Formula	Symmetry	Functional	Highest zone-centre vibration of the computed cell [cm⁻¹]	Energy of mixing from MoSnO4 and MoPbO4 in the P213 structure [meV/atom]
Mo2SnPbO8 (molybdenum tin lead oxide)	P21, #4	HSE06	972.1	-1.162